First-principles data

Crystal, Symmetry, Theory, Remark, ω_max(Γ) [cm⁻¹]
rhombohedral TaNi2LaO6, R3, CHGNet 0.3.0 (machine-learned potential), without LO-TO splitting, 654
tetragonal AuV, P4/mmm, PBEsol, not the ground state; doubtful; without LO-TO splitting, 233
cubic VCs3Te4, I-43m, PBEsol, without LO-TO splitting, 308
tetragonal Ga7N5P2, I-4m2, PET-MAD-S 1.6 (machine-learned potential), without LO-TO splitting, 627
trigonal Ca2TeF2, P-3m1, LDA, without LO-TO splitting, 320
orthorhombic Y2GaN3, Amm2, PET-MAD-S 1.6 (machine-learned potential), without LO-TO splitting, 704
tetragonal InMnTa2, P4/mmm, AM05, without LO-TO splitting, 230
MgY2S3, P-3m1, PET-OMat-S (machine-learned potential), without LO-TO splitting, 335
tetragonal Sc8TeSe3, I4mm, MACE-MPA-0 (machine-learned potential), without LO-TO splitting, 214
monoclinic Al6PAs2Sb3, Cm, PET-MAD-S 1.6 (machine-learned potential), without LO-TO splitting, 389
rhombohedral Li2SiSeO6, R3, PET-OMat-S (machine-learned potential), without LO-TO splitting, 735
Y2PdZn, P4/mmm, HSE06, without LO-TO splitting, 174